rev-vdW-DF2 run on Ge3 Se4 Sn1 in Pm, monoclinic, +0.75% biaxial strain in the (001) plane finished: first-shell Sn bond distance (max.) = 2.801 Å, relative change in the (001) interplanar spacing = -0.316 %
rev-vdW-DF2 run on Ge1 Se2 Sn1 in Pmc2₁, orthorhombic, -2% uniaxial strain along [100] finished: first-shell Sn bond distance (max.) = 2.856 Å, mean transverse normal strain = 0.879 %
PBE run on C1 O8 Si1 Sn2 in C2, monoclinic, +2% biaxial strain in the (100) plane finished: first-shell Sn bond distance (max.) = 2.017 Å, relative change in the (100) interplanar spacing = -1.667 %
PBE run on O4 Si1 Sn1 in Pmmm, orthorhombic finished: first-shell Sn bond distance (max.) = 2.097 Å
PBE run on Ge3 Si4 Sn3 in Imm2, orthorhombic, +2.4% biaxial strain in the (100) plane finished: first-shell Sn bond distance (max.) = 2.686 Å, relative change in the (100) interplanar spacing = -1.431 %
r²SCAN run on Nb1 O6 Pb1 Sn1 Zr1 in Imm2, orthorhombic finished: first-shell Sn bond distance (max.) = 2.380 Å
r²SCAN run on Ge9SnSi2 in Cm, +3% uniaxial strain along [010] finished: first-shell Sn bond distance (max.) = 2.611 Å, mean transverse normal strain = -0.521 %
PBEsol run on P2 Pt1 Sn3 in P1, triclinic, -1.6% biaxial strain in the (001) plane finished: first-shell Sn bond distance (max.) = 2.809 Å, relative change in the (001) interplanar spacing = 1.631 %
r²SCAN run on Cu2CdSnO4 in C2/m, -0.75% biaxial strain in the (001) plane finished: first-shell Sn bond distance (max.) = 2.113 Å, relative change in the (001) interplanar spacing = 0.818 %
rev-vdW-DF2 run on Mo2 S10 Sn3 in C2/m, monoclinic, +1.2% uniaxial strain along [010] finished: first-shell Sn bond distance (max.) = 2.612 Å, mean transverse normal strain = -0.531 %
PBE run on η-AuSn₄ in Ccce, orthorhombic finished: first-shell Sn bond distance (max.) = 3.092 Å
PBEsol run on Co3 Ni3 S3 Sn4 Te1 in Cm, monoclinic, -1.6% uniaxial strain along [010] finished: first-shell Sn bond distance (max.) = 3.299 Å, mean transverse normal strain = 0.465 %
PBEsol run on Ba1 O8 P2 Sn1 in C2/m, monoclinic, +2.4% uniaxial strain along [001] finished: first-shell Sn bond distance (max.) = 2.067 Å, mean transverse normal strain = -0.440 %
PBEsol run on α-Sn2P2O7 in P21/c, +1.5% biaxial strain in the (001) plane finished: first-shell Sn bond distance (max.) = 2.243 Å, relative change in the (001) interplanar spacing = -0.330 %
PBEsol run on Pb2TiSnO6 in Pmm2, at 6 GPa finished: first-shell Sn bond distance (max.) = 2.070 Å, relative volume change = -4.279 %
rev-vdW-DF2 run on Ge3 S2 Se2 Sn1 in Pm, monoclinic, +0.8% biaxial strain in the (001) plane finished: first-shell Sn bond distance (max.) = 2.765 Å, relative change in the (001) interplanar spacing = -0.430 %
PBE run on Pb4SnSeTe4 in Imm2, +1.2% uniaxial strain along [001] finished: first-shell Sn bond distance (max.) = 3.236 Å, mean transverse normal strain = -0.258 %
r²SCAN+D3(BJ) run on Ge1 O3 Sn1 in C2/m, monoclinic, -0.75% biaxial strain in the (001) plane finished: first-shell Sn bond distance (max.) = 2.132 Å
PBEsol run on Ag2 Cu1 Sn1 in Pmm2, orthorhombic, +1.6% biaxial strain in the (001) plane finished: first-shell Sn bond distance (max.) = 2.997 Å, relative change in the (001) interplanar spacing = -1.920 %
PBEsol run on Cu2 Fe1 S4 Sn1 in Fmm2, orthorhombic finished: first-shell Sn bond distance (max.) = 2.485 Å
PBEsol run on Ge1 N2 Sn1 in Ima2, orthorhombic, +0.5% biaxial strain in the (001) plane finished: first-shell Sn bond distance (max.) = 2.257 Å, relative change in the (001) interplanar spacing = -0.222 %
PBE run on Ag2 Cu3 Ni1 Sn2 in Pm, monoclinic, -1.5% biaxial strain in the (100) plane finished: first-shell Sn bond distance (max.) = 3.165 Å, relative change in the (100) interplanar spacing = 2.309 %
PBEsol run on C1 Ge3 Si3 Sn1 in Cm, monoclinic, +0.5% biaxial strain in the (100) plane finished: first-shell Sn bond distance (max.) = 2.302 Å, relative change in the (100) interplanar spacing = -0.192 %
r²SCAN run on Pb2 Se1 Sn1 Te2 in Imm2, orthorhombic finished: first-shell Sn bond distance (max.) = 3.185 Å
rev-vdW-DF2 run on alpha-SnS in Pnma finished: first-shell Sn bond distance (max.) = 2.695 Å
PBE run on Al1 La2 Pt1 Sn2 in Imm2, orthorhombic, +1.6% biaxial strain in the (001) plane finished: first-shell Sn bond distance (max.) = 2.659 Å, relative change in the (001) interplanar spacing = -1.178 %
PBE+D3(BJ) run on Hf1 S2 Se2 Sn1 in P2/m, monoclinic, +3% biaxial strain in the (100) plane finished: first-shell Sn bond distance (max.) = 2.761 Å, relative change in the (100) interplanar spacing = -2.358 %
r²SCAN run on SiSn in Cm, +1.5% uniaxial strain along [010] finished: first-shell Sn bond distance (max.) = 2.825 Å, mean transverse normal strain = -0.312 %
PBE run on S3 Sn1 Sr1 in Amm2, orthorhombic, at 1.5 GPa finished: first-shell Sn bond distance (max.) = 2.630 Å, relative volume change = -2.732 %
r²SCAN run on monoclinic K₂SnBr₆, -0.5% biaxial strain in the (001) plane finished: first-shell Sn bond distance (max.) = 2.634 Å, relative change in the (001) interplanar spacing = 0.541 %
PBE run on Hf1 O8 Sn1 Zr2 in Amm2, orthorhombic, -1% biaxial strain in the (010) plane finished: first-shell Sn bond distance (max.) = 2.084 Å, relative change in the (010) interplanar spacing = 0.920 %
PBE run on FeSn2 in Fmmm finished: first-shell Sn bond distance (max.) = 3.481 Å